Computed values

stannite Cu2HgGeS4 (I-42m), P substitutional on Hg, 1/4 substitution
functional: PBEsol
remark: doubtful
net spin magnetic moment per cell: 0.131 μ_B
largest single-site spin moment (m_max): 0.030 μ_B

LiNbIrAl (F-43m), neutral Ir-on-Al antisite, 32-atom cell
functional: PBEsol
remark: doubtful: the moment doesn't fit the electron count, so bands are partly filled on this k-mesh
net spin magnetic moment per cell: 2.777 μ_B
largest single-site spin moment (m_max): 0.841 μ_B

RbMnI3 (P-1), Br substitutional on I (4-fold site), 1/18 substitution
functional: r²SCAN+rVV10
net spin magnetic moment per cell: 0.000 μ_B
largest single-site spin moment (m_max): 4.483 μ_B

Cu2TeCl6, neutral Cu on the Te site in a sheet, 36-atom simulation cell
functional: GAM
net spin magnetic moment per cell: 1 μ_B
largest single-site spin moment (m_max): 0.412 μ_B

CsNiC2N2Cl (I4/mmm), Au substituting for Ni (next to 4 C), 1 in 4
functional: rMGGAC
remark: doubtful
net spin magnetic moment per cell: 3 μ_B

TiCo6Si5 (P2/m), neutral Si vacancy (12-fold site), 48-atom simulation cell
functional: HSE06
remark: doubtful
net spin magnetic moment per cell: 21.46 μ_B

AlPSiS, neutral Si on the Al site in a sheet, 48-atom simulation cell
functional: WC
remark: doubtful
net spin magnetic moment per cell: 0.453 μ_B
largest single-site spin moment (m_max): 0.040 μ_B

MnSnF6 (P-1), Fe substitutional on Mn, 1/4 substitution
functional: r2SCAN
net spin magnetic moment per cell: 1 μ_B
largest single-site spin moment (m_max): 4.422 μ_B

β-BiTaO4, Co substitutional on Ta (site 1 of 2), 1/4 substitution
functional: r2SCAN
net spin magnetic moment per cell: 2 μ_B
largest single-site spin moment (m_max): 1.009 μ_B

Ba3SrTa2O9 (P-3m1), Cs substituting for Ba (12-fold site), 16.7% Cs
functional: SOGGA
net spin magnetic moment per cell: 0.995 μ_B
largest single-site spin moment (m_max): 0.091 μ_B

orthorhombic MgSiN2 (Pna2_1), Pt substitutional on Si, 1/8 substitution
functional: PBEsol+SOC
net spin magnetic moment per cell: 1.942 μ_B
largest single-site spin moment (m_max): 0.756 μ_B
largest orbital moment magnitude on any atom: 0.222 μ_B

GaAl2BN4 (I-4), Sn substitutional on Ga, 1/5 substitution
functional: HSE06
remark: doubtful
net spin magnetic moment per cell: 0.000 μ_B
largest single-site spin moment (m_max): 0.000 μ_B

Ba5Ta4O15 (P-3m1), Cd substitutional on Ta (3-fold site), 1/4 substitution
functional: r2SCAN
net spin magnetic moment per cell: 3 μ_B
largest single-site spin moment (m_max): 0.952 μ_B

brownmillerite-type Ca2Al2O5, Na substitutional on Ca, 1/8 substitution
functional: HSE06
remark: doubtful
net spin magnetic moment per cell: 0.500 μ_B
largest single-site spin moment (m_max): 0.070 μ_B

CrRh7 (Fm-3m), Mo substitutional on Cr, 1/4 substitution
functional: HSE06
remark: doubtful
net spin magnetic moment per cell: 8.745 μ_B

ZnTe, Ti substitutional on Zn, 1/16 substitution
functional: r2SCAN
net spin magnetic moment per cell: 2 μ_B
largest single-site spin moment (m_max): 1.630 μ_B

Sc5Cu5O13 (P1), Ag substitutional on Cu (site 5 of 5), 1/10 substitution
functional: LDA+U
remark: doubtful: the cells may be in different spin or electronic states, so their differences needn't come from the stated change
net spin magnetic moment per cell: 2 μ_B
largest single-site spin moment (m_max): 0.594 μ_B

MgV2Cl6 (C2/m), neutral vanadium vacancy, 27-atom simulation cell
functional: MS1
remark: not the ground state
net spin magnetic moment per cell: 13 μ_B
largest single-site spin moment (m_max): 2.586 μ_B

ordered Sc0.75In0.25N (I4/mmm), C substitutional on N (next to 2 In and 4 Sc), x_C = 12.5%
functional: r2SCAN
remark: doubtful: the moment doesn't fit the electron count, so bands are partly filled on this k-mesh
net spin magnetic moment per cell: 0.525 μ_B
largest single-site spin moment (m_max): 0.143 μ_B

stannite Cu2CdSiTe4 (I-42m), V substituting for Cd, 1 in 4
functional: PBEsol
net spin magnetic moment per cell: 3 μ_B
largest single-site spin moment (m_max): 2.502 μ_B

ilmenite-type LiNbO3 (R-3), Ni substitutional on Li, 1/8 substitution
functional: r2SCAN
net spin magnetic moment per cell: 1 μ_B
largest single-site spin moment (m_max): 1.397 μ_B

chalcopyrite AgAlS2 (I-42d), Sc substitutional on Ag, 1/8 substitution
functional: optB86b-vdW
remark: doubtful: the moment doesn't fit the electron count, so bands are partly filled on this k-mesh
net spin magnetic moment per cell: 1.766 μ_B
largest single-site spin moment (m_max): 0.808 μ_B

Li2O (P4_2/mnm), P substitutional on O, 1/8 substitution
functional: WC
remark: doubtful: the moment doesn't fit the electron count, so bands are partly filled on this k-mesh
net spin magnetic moment per cell: 0.686 μ_B
largest single-site spin moment (m_max): 0.364 μ_B

Ta2O5 (Pmmn), Pt substitutional on Ta, x_Pt = 25%
functional: r2SCAN
remark: doubtful: the moment doesn't fit the electron count, so bands are partly filled on this k-mesh
net spin magnetic moment per cell: 0.878 μ_B
largest single-site spin moment (m_max): 0.502 μ_B

In4Al3P3As4 (Cm), Pb substitutional on In (site 3 of 4), 1/12 substitution
functional: TM
remark: doubtful
net spin magnetic moment per cell: 0.327 μ_B
largest single-site spin moment (m_max): 0.042 μ_B

MgVO3 (Cmcm), N substituting for O (2-fold site), 1 in 24
functional: LDA
net spin magnetic moment per cell: 6.995 μ_B
largest single-site spin moment (m_max): 1.101 μ_B

RuGaF6 (R-3), neutral interstitial Cu atom, 32-atom simulation cell
functional: r2SCAN
net spin magnetic moment per cell: 3 μ_B
largest single-site spin moment (m_max): 0.541 μ_B

Ba2Zr3O8 (C2/m), Lu substitutional on Zr (site 1 of 2), 1/6 substitution
functional: r2SCAN
net spin magnetic moment per cell: 1 μ_B
largest single-site spin moment (m_max): 0.140 μ_B

Ba2TiSnO6 (Pmm2), H substitutional on O (site 2 of 5), x_H = 4.17%
functional: r2SCAN
remark: doubtful: the moment doesn't fit the electron count, so bands are partly filled on this k-mesh
net spin magnetic moment per cell: 0.700 μ_B
largest single-site spin moment (m_max): 0.215 μ_B

Rb2ZrCl4Br2 (C2/m), Y substitutional on Zr, 1/4 substitution
functional: r2SCAN
remark: doubtful
net spin magnetic moment per cell: 0.991 μ_B

Ba2ZnBi2 (C2/c), Sb substitutional on Zn, 1/6 substitution
functional: LDA
remark: doubtful
net spin magnetic moment per cell: 0.019 μ_B
largest single-site spin moment (m_max): 0.003 μ_B

BeSe (P4/nmm), neutral interstitial H atom, 64-atom simulation cell
functional: PBEsol+D3(BJ)
net spin magnetic moment per cell: 1 μ_B
largest single-site spin moment (m_max): 0.199 μ_B